Computed values

At the HSE06 level, Ba2Si3O8 (C2/m) shows a mean distance from the Ba site to its 6 nearest neighbours of 2.742 Å.